First-principles data

crystal; symmetry; functional; result
orthorhombic SrFe₃(PO₄)₃; Imma; r2SCAN+U; "hydrostatic pressure coefficient of the energy gap -0.7 meV/GPa; calculated band gap volume deformation potential 0.08 eV; calculated direct-gap volume deformation potential aV 0.06 eV; relative change in magnetic moment per unit volumetric strain, (dM/M)/(dV/V) 0.06; B 116 GPa"
orthorhombic Sc₂S₃; Fddd; r2SCAN meta-GGA; "hydrostatic pressure coefficient of the energy gap -54.6 meV/GPa; calculated band gap volume deformation potential 3.36 eV; calculated direct-gap volume deformation potential aV 3.57 eV; B 61.4 GPa"
monoclinic Ca₂Bi₂O₂Se₃; C2/m; r2SCAN meta-GGA; "hydrostatic pressure coefficient of the energy gap -117 meV/GPa; calculated band gap volume deformation potential 4.78 eV; calculated direct-gap volume deformation potential aV 1.18 eV; B 40.7 GPa"
triclinic Zn₂Cr₃O₈; P1̄; r2SCAN+U; "hydrostatic pressure coefficient of the energy gap -3.6 meV/GPa; calculated band gap volume deformation potential 0.56 eV; calculated direct-gap volume deformation potential aV 0.23 eV; relative change in magnetic moment per unit volumetric strain, (dM/M)/(dV/V) 0.48; B 156 GPa"